Computed values

Compound, Symmetry, Functional, Remark, Energy of mixing from BaNbO3 and BaSnO3 in the Pm-3m structure [meV/atom]
Ba2NbSnO6, Fm-3m, BEEF-vdW, doubtful: the cell and its end members may not have kept one structure, 26.00